{"compound": "Fe3Co2Ni", "space_group": "P-3m1", "method": "MEAM (force field)", "remark": "without LO-TO splitting", "highest zone-center phonon frequency [cm⁻¹]": 295}
{"compound": "ZnRhIrGe", "space_group": "No. 216", "method": "PET-OMat-S (machine-learned potential)", "remark": "without LO-TO splitting", "highest zone-center phonon frequency [cm⁻¹]": 201}
{"compound": "Pb6S5Se", "space_group": "No. 164", "method": "PET-OMat-S (machine-learned potential)", "remark": "without LO-TO splitting", "highest zone-center phonon frequency [cm⁻¹]": 223}
{"compound": "Nb4CN", "space_group": "P21/m", "method": "PET-OMAD-S (machine-learned potential)", "remark": "without LO-TO splitting", "highest zone-center phonon frequency [cm⁻¹]": 658}
{"compound": "Sb4Se3Te3", "space_group": "No. 12", "method": "PET-OMAD-S (machine-learned potential)", "remark": "without LO-TO splitting", "highest zone-center phonon frequency [cm⁻¹]": 180}
{"compound": "Na3LiS4", "space_group": "P-6m2", "method": "DFT (PBEsol)", "remark": "without LO-TO splitting", "highest zone-center phonon frequency [cm⁻¹]": 467}
{"compound": "Sn2In2Au", "space_group": "No. 42", "method": "DFT (PBEsol)", "remark": "without LO-TO splitting", "highest zone-center phonon frequency [cm⁻¹]": 118}
{"compound": "D019 SnMg3", "method": "DFT (LDA)", "remark": "without LO-TO splitting", "highest zone-center phonon frequency [cm⁻¹]": 258}
{"compound": "NiTiGeSi", "space_group": "No. 31", "method": "MACE-MPA-0 (machine-learned potential)", "remark": "without LO-TO splitting", "highest zone-center phonon frequency [cm⁻¹]": 294}
{"compound": "Ti2ZrN3", "space_group": "No. 71", "method": "PET-OMAD-S (machine-learned potential)", "remark": "without LO-TO splitting", "highest zone-center phonon frequency [cm⁻¹]": 587}
{"compound": "SnGeSeTe", "space_group": "R3m", "method": "PET-OMAD-S (machine-learned potential)", "remark": "without LO-TO splitting", "highest zone-center phonon frequency [cm⁻¹]": 162}
{"compound": "CrMoC2", "space_group": "No. 164", "method": "DFT (PBEsol)", "remark": "without LO-TO splitting", "highest zone-center phonon frequency [cm⁻¹]": 732}
{"compound": "FePdSi4", "space_group": "R-3m", "method": "SevenNet-l3i5 (machine-learned potential)", "remark": "without LO-TO splitting", "highest zone-center phonon frequency [cm⁻¹]": 408}
{"compound": "ScCu2N2I", "space_group": "P-6m2", "method": "PET-MAD-S 1.6 (machine-learned potential)", "remark": "without LO-TO splitting", "highest zone-center phonon frequency [cm⁻¹]": 402}
{"compound": "Ga2RbCsS4", "space_group": "No. 5", "method": "DFT (PBE)", "remark": "without LO-TO splitting", "highest zone-center phonon frequency [cm⁻¹]": 384}
{"compound": "InSc5N6", "space_group": "No. 12", "method": "PET-MAD-S 1.6 (machine-learned potential)", "remark": "without LO-TO splitting", "highest zone-center phonon frequency [cm⁻¹]": 628}